compound & system & theory & remark & result \\
\hline
Co on the Ru site at the coincidence interface between RuAl(110) and N-terminated TiN(111) & solute coverage 1 atom per 1.64 nm², 13:21 coincidence cell, 11.3° rotation, TiN strained 1.7% and -1.2% & PBEsol & the same calculation in r2SCAN missed its lab check; an idealized interface, with no sites tried inside the TiN & effect of solute on work of separation, per solute atom, Rice-Wang (positive = cohesion-enhancing, negative = embrittling), TiN-side fracture surface carrying the solute 0.44 eV \\
Se at the Cu/TiN coincidence phase boundary with (111) planes facing each other and N-terminated TiN & solute coverage 1 atom per 0.66 nm², 4:3 coincidence cell, 30° rotation, TiN strained -2.4% and -2.4% & RPBE & the same calculation in r2SCAN missed its lab check; an idealized interface, with no sites tried inside the TiN & Rice-Wang change in cleavage work per impurity atom (negative when embrittling), impurity left on the Cu side of the cleaved interface -2.11 eV \\
iron at the coincidence-lattice interface between Mo(110) and bcc Ta(110) & 1 solute per 0.63 nm², 9:8 surface unit cell match, twist angle 19.5°, Ta strain 1.1% and 1.1% & PBEsol & the same calculation in r2SCAN missed its lab check; an idealized interface, with no sites tried inside the Ta; an atom of the conductor has entered the other material & Rice-Wang change in cleavage work per impurity atom (negative when embrittling), impurity left on the Ta side of the cleaved interface -0.13 eV \\
H at the Σ7 (321)[$\bar{1}$11] STGB of bcc W & one impurity atom per 0.94 nm² & RPBE & only its sign in r2SCAN was checked against measurements & effect of solute on work of separation, per solute atom, Rice-Wang (positive = cohesion-enhancing, negative = embrittling), without solute rearrangement to other surface sites -0.60 eV \\
Cl at the coincidence interface between Mo(110) and bilayer graphene & one solute atom per 1.12 nm², matched at 16:22 surface cells, rotated by 6.2°, graphene strained by -0.1% and -2.6% & RPBE+D4 & the same calculation in r2SCAN missed its lab check; an idealized interface, with no sites tried inside the graphene; a lower, rearranged form isn't counted; its dispersion energy is unsure; its electronic state is unsure & Rice-Wang cohesion enhancement per segregant atom on the graphene fracture face (negative values indicate embrittlement) 0.61 eV \\
B at the Σ17 (410)[001] symmetric tilt grain boundary in fcc Cu & one solute atom per 0.79 nm² & RPBE & only its sign in r2SCAN was checked against measurements & Δ(2γ_int) per solute atom in the Rice-Wang model, solute at its most stable site on either fracture surface (negative = embrittling) 0.51 eV \\
Si→W substitution at the coincident-site-lattice interface of C54 TiSi$_{2}$(001) and Ru(0001) & solute areal density 1/(0.79 nm²), lattice-matched with 1:3 surface cells at a relative rotation of 29.9°, Ru lattice strained 2% and 1.4%, lattice parameters ordered a < b < c & PBEsol & the same calculation in r2SCAN missed its lab check; an idealized interface, with no sites tried inside the Ru; the conductor would break within itself first & effect of solute on work of separation, per solute atom, Rice-Wang (positive = cohesion-enhancing, negative = embrittling), TiSi$_{2}$-side fracture surface carrying the solute -0.66 eV \\
Ga atom at the Cu/Ta$_{2}$N coincidence interface with Cu(111) parallel to Ta-terminated trigonal Ta$_{2}$N(0001) & solute coverage 1 atom per 0.72 nm², 13:9 coincidence cell, 13.9° rotation, Ta$_{2}$N strained -1.2% and -1.2% & RPBE & the same calculation in r2SCAN missed its lab check; an idealized interface, with no sites tried inside the Ta2N; the conductor would break within itself first & Rice-Wang change in cleavage work per impurity atom (negative when embrittling), impurity left on the Cu side of the cleaved interface -0.22 eV \\
Sb at the Σ3 (111)[1-10] symmetric tilt grain boundary in bcc Mo & one solute atom per 0.69 nm² & RPBE & only its sign in r2SCAN was checked against measurements & effect of solute on work of separation, per solute atom, Rice-Wang (positive = cohesion-enhancing, negative = embrittling), without solute rearrangement to other surface sites -1.83 eV \\
Sn_Cu substitutional defect at the (112) symmetric [1$\bar{1}$0]-tilt grain boundary in θ-CuAl$_{2}$ & one impurity atom per 0.83 nm² & PBEsol & not checked against measurements; the fracture surfaces are metastable & Δ(2γ_int) per solute atom in the Rice-Wang model, solute at its most stable site on either fracture surface (negative = embrittling) -1.99 eV \\
W in place of Mo at the MoSi$_{2}$(110) (tetragonal) / TiN(111) (Ti-terminated) coincidence interface & solute coverage 1 atom per 0.71 nm², 4:9 coincidence cell, 0.1° rotation, TiN strained 0.9% and 0.6% & PBEsol & the same calculation in r2SCAN missed its lab check; an idealized interface, with no sites tried inside the TiN; the conductor would break within itself first & effect of solute on work of separation, per solute atom, Rice-Wang (positive = cohesion-enhancing, negative = embrittling), TiN-side fracture surface carrying the solute 4.19 eV \\
Pd impurity at the coincidence-matched Ru(0001)/Ta(110) (bcc) heterointerface & 1 solute per 0.76 nm², 6:5 surface unit cell match, twist angle 19.5°, Ta strain 0.2% and -1.8% & PBEsol & the same calculation in r2SCAN missed its lab check; an idealized interface, with no sites tried inside the Ta; the conductor would break within itself first & Rice-Wang change in cleavage work per impurity atom (negative when embrittling), impurity left on the Ta side of the cleaved interface -0.97 eV \\
interstitial H in the coincidence interface of θ-CuAl$_{2}$(001), terminated by Al, with WC-type TaN(0001), terminated by Ta & solute coverage 1 atom per 1.08 nm², 3:15 coincidence cell, 15° rotation, TaN strained 0.1% and -3.7% & RPBE & the same calculation in r2SCAN missed its lab check; an idealized interface, with no sites tried inside the TaN; the conductor would break within itself first; the fracture surfaces are metastable & effect of solute on work of separation, per solute atom, Rice-Wang (positive = cohesion-enhancing, negative = embrittling), TaN-side fracture surface carrying the solute -1.36 eV \\
Co_Si substitutional defect at the Σ5 (310)[001] symmetric tilt GB in NiSi$_{2}$ (fluorite) & one impurity atom per 0.92 nm² & r2SCAN & not checked against measurements; a lower, rearranged form isn't counted; the fracture surfaces are metastable; the cut leaves faces that lie above the crystal's plain ones & effect of solute on work of separation, per solute atom, Rice-Wang (positive = cohesion-enhancing, negative = embrittling), without solute rearrangement to other surface sites 0.67 eV; change in work of separation per area, solute retained at the site exposed by cleavage 0.12 J m⁻²; E(solute at its as-cleaved free-surface site) − E(solute substituted in bulk NiSi$_{2}$) 0.65 eV \\
B-for-Si substitution at the Si-terminated NiSi$_{2}$(111)/Ta-terminated TaN(0001) (WC-type) CSL interface & solute coverage 1 atom per 0.88 nm², 7:12 coincidence cell, 10.9° rotation, TaN strained -1% and -1% & r2SCAN & this method missed its lab check; an idealized interface, with no sites tried inside the TaN; the host has moments that may be an artifact; the conductor would break within itself first & effect of solute on work of separation, per solute atom, Rice-Wang (positive = cohesion-enhancing, negative = embrittling), NiSi$_{2}$-side fracture surface carrying the solute 0.72 eV; change in work of separation per unit area, solute on the NiSi$_{2}$ fracture surface 0.13 J m⁻² \\